Simulation summary

formula  symmetry  method  result
Ba₂Fe₂OSe₂F₂  I4/mmm  r²SCAN  electric field gradient Vzz at Ba -1.78 ×10²¹ V/m²; quadrupole asymmetry parameter for barium 0.04; Ba quadrupolar coupling constant CQ (absolute value) 10.2 MHz; frequency of the uppermost Ba NQR line 5.09 MHz; electric field gradient Vzz at Fe 10.3 ×10²¹ V/m²; quadrupole asymmetry parameter for iron 0.05
Cs₃Rb₂KI₆  C2/m  r²SCAN+rVV10  electric field gradient Vzz at Rb 0.82 ×10²¹ V/m²; quadrupole asymmetry parameter for rubidium 0.23; Rb quadrupolar coupling constant CQ (absolute value) 2.66 MHz; frequency of the uppermost Rb NQR line 1.34 MHz; electric field gradient Vzz at K 0.28 ×10²¹ V/m²; quadrupole asymmetry parameter for potassium 0.14
Ni₂MnV₃(PO₄)₆  P1  r²SCAN+U  electric field gradient Vzz at Mn -8.63 ×10²¹ V/m²; quadrupole asymmetry parameter for manganese 0.47; Mn quadrupolar coupling constant CQ (absolute value) 68.9 MHz; frequency of the uppermost Mn NQR line 19.9 MHz
MgFeVO₄  P4₁  r²SCAN+U  electric field gradient Vzz at V -7.48 ×10²¹ V/m²; quadrupole asymmetry parameter for vanadium 0.14; V quadrupolar coupling constant CQ (absolute value) 9.41 MHz; frequency of the uppermost V NQR line 2.01 MHz
Sr₂MgNiIn₆  P3̄m1  r²SCAN  electric field gradient Vzz at In -8.88 ×10²¹ V/m²; quadrupole asymmetry parameter for indium 0.29; In quadrupolar coupling constant CQ (absolute value) 166 MHz; frequency of the uppermost In NQR line 27.4 MHz
RbPb₂Br₅  I4/mcm  r²SCAN+rVV10  electric field gradient Vzz at Rb 0.35 ×10²¹ V/m²; quadrupole asymmetry parameter for rubidium 0.00; Rb quadrupolar coupling constant CQ (absolute value) 1.13 MHz; frequency of the uppermost Rb NQR line 0.567 MHz; electric field gradient Vzz at Pb 15.0 ×10²¹ V/m²; quadrupole asymmetry parameter for lead 0.69
Ho5Ge3C  P63/mcm  r²SCAN  electric field gradient Vzz at Ge 9.84 ×10²¹ V/m²; quadrupole asymmetry parameter for germanium 0.20; Ge quadrupolar coupling constant CQ (absolute value) 46.7 MHz; frequency of the uppermost Ge NQR line 7.75 MHz; electric field gradient Vzz at C -1.18 ×10²¹ V/m²; quadrupole asymmetry parameter for carbon 0.00
Sr3SnRuO7  I4mm  r²SCAN  electric field gradient Vzz at Sn 2.45 ×10²¹ V/m²; quadrupole asymmetry parameter for tin 0.00; electric field gradient Vzz at Ru -4.67 ×10²¹ V/m²; quadrupole asymmetry parameter for ruthenium 0.00; Ru quadrupolar coupling constant CQ (absolute value) 51.9 MHz; frequency of the uppermost Ru NQR line 15.6 MHz
ScCu2P2  P-3m1  r²SCAN  electric field gradient Vzz at Sc 0.17 ×10²¹ V/m²; quadrupole asymmetry parameter for scandium 0.00; Sc quadrupolar coupling constant CQ (absolute value) 0.880 MHz; frequency of the uppermost Sc NQR line 0.189 MHz; electric field gradient Vzz at Cu 1.06 ×10²¹ V/m²; quadrupole asymmetry parameter for copper 0.00
LaIrIn₄  Pmma  r²SCAN  electric field gradient Vzz at La 7.59 ×10²¹ V/m²; quadrupole asymmetry parameter for lanthanum 0.93; La quadrupolar coupling constant CQ (absolute value) 37.8 MHz; frequency of the uppermost La NQR line 7.35 MHz
ScTe  P6₃/mmc  r²SCAN  electric field gradient Vzz at Sc -1.03 ×10²¹ V/m²; quadrupole asymmetry parameter for scandium 0.00; Sc quadrupolar coupling constant CQ (absolute value) 5.49 MHz; frequency of the uppermost Sc NQR line 1.18 MHz
SrMg₂Ga₄Al  R3̄m  r²SCAN  electric field gradient Vzz at Sr -1.75 ×10²¹ V/m²; quadrupole asymmetry parameter for strontium 0.00; Sr quadrupolar coupling constant CQ (absolute value) 12.9 MHz; frequency of the uppermost Sr NQR line 2.16 MHz; electric field gradient Vzz at Mg 0.47 ×10²¹ V/m²; quadrupole asymmetry parameter for magnesium 0.00